Simulation summary

Formula  Symmetry  System  Method  Remark  Result
ZrNb4VN6  R3  -  PET-OMat-S (machine-learned potential)  -  C44 141.8 GPa; ν_VRH 0.280; longitudinal sound velocity vl (polycrystalline) 8.076 km s⁻¹; transverse sound velocity vt of the polycrystalline aggregate 4.466 km s⁻¹; θD^el 671.0 K
Ba2OsBiO6  R-3, #148  at 1.5 GPa  r2SCAN+rVV10  not the ground state  maximum local spin moment 1.615 μB
In3Se2S2  C2/m, #12  -3% biaxial strain in the (001) plane  DFT-LDA  -  density of states within about 0.2 eV of the Fermi energy 0.177 states/eV per atom; E_strain 15.21 meV atom⁻¹; average in-plane stress (tensile positive) -3.672 GPa
KMgRhH6  F-43m, #216  -  mBEEF  -  volume 10.7 Å³/atom
ZrCo3Al2  P4/mmm, #123  -  DFT (PBEsol)  -  C33 281.2 GPa; C44 79.31 GPa; ν_VRH 0.300; longitudinal sound velocity vl (polycrystalline) 6.416 km s⁻¹; transverse sound velocity vt of the polycrystalline aggregate 3.432 km s⁻¹; θD^el 490.0 K
MnCuGa  P63/mmc  -  DFT (PBEsol)  -  C13 58.99 GPa; C33 274.4 GPa; C44 56.91 GPa; maximum local spin moment 2.910 μB; ν_VRH 0.273; longitudinal sound velocity vl (polycrystalline) 5.310 km s⁻¹
Pt2CoAl3  P4/mmm  -  DFT (PBEsol)  -  volume 13.3 Å³/atom
ordered Si0.25Ge0.75O2  P-4, #81  -2.4% biaxial strain in the (001) plane  rigid-ion Morse (force field)  without LO-TO splitting  ω_max(Γ) 1118 cm⁻¹